Calculated properties

| compound | theory | remark | E_sub (Hf replacing Si, solid Hf and Si as references) [eV] |
|---|---|---|---|
| Hf in place of one Si atom 3.8 Å below the Co/Si-terminated CoSi2(110) surface | BEEF-vdW on rescaled rev-vdW-DF2 geometries | the same calculation in rev-vdW-DF2 missed its lab check on pure metals | 0.35 |